First-principles data

At the harmonic transition-state theory on rev-vdW-DF2 level, the bond-breaking step N₂O* → N₂* + O* on chlorine-precovered ruthenium (0001), 5.9 Cl nm⁻² (1.02 nm² surface supercell) (remark: this method missed its lab check on clean surfaces' barriers; the saddle is mainly another motion than the bond's breaking) shows a log₁₀ of the forward rate constant k_f (s⁻¹) at 200 °C of 4.6, a log₁₀ of the forward rate constant k_f (s⁻¹) at 300 °C of 5.9, a log₁₀ of the forward rate constant k_f (s⁻¹) at 400 °C of 6.8, a log10 k_b (s⁻¹ per site, unit coverages) at 300 °C of -19.3 and a log10 of the probability of reaction per impinging gas molecule at 300 °C, provided the layer does not block it of -3.6.
According to harmonic transition-state theory on r2SCAN+rVV10//rev-vdW-DF2, CHC* dissociation to C2* + H* on the (110) face of Al-terminated D0₂₃ (ZrAl3-type) ZrAl₃ (remark: the same calculation in rev-vdW-DF2 missed its lab check on barriers) has a log₁₀ of the forward rate constant k_f (s⁻¹) at 200 °C of 4.1, a log₁₀ of the forward rate constant k_f (s⁻¹) at 300 °C of 5.8, a log₁₀ of the forward rate constant k_f (s⁻¹) at 400 °C of 6.9 and a log10 k_b (s⁻¹ per site, unit coverages) at 300 °C of 7.7.